DFT results

| crystal | space group | case | theory | remark | E_f [eV/atom] | measured |
|---|---|---|---|---|---|---|
| MgCdBe2Te4 | P3m1, #156 | - | r²SCAN | - | -0.5 | - |
| Y2TiMoCSi2 | Cm, #8 | Cm ordered phase, 33% dissimilar pairs | MACE-MPA-0 (machine-learned potential) | - | -0.6 | - |
| Hf2Pt3S5Se5 | P3m1, #156 | - | HSE06+D3(BJ) | doubtful: it includes the strain energy of another functional's geometry | -1.0 | - |
| rutile SnO2 | P42/mnm | - | HSE | - | -1.7 | formation enthalpy = -138.8 kcal/mol (rutile) |